[HSE06-D3(BJ)//r²SCAN+rVV10] silanol-terminated alpha-cristobalite SiO2 (101) surface, 4.9 OH nm⁻², all single silanols, etch step (*O)2(*S)SiF + HF(g) + HF(g) → (*O)(*S)SiF2 + *OH + HF(g) (HF breaking the Si-O back bond, with a second HF as the proton's relay; S in place of one of the site's O neighbours), 1.63 nm² cell (remark: not checked against measurements; a better way to the gas may need less): reaction energy of the product desorption step = 0.60 eV